DFT results

| Compound | Case | Method | Formation enthalpy [eV] |
|---|---|---|---|
| alpha-zinc thioaluminate | neutral zinc vacancy defect, Zn-rich limit | r²SCAN | 4.5 |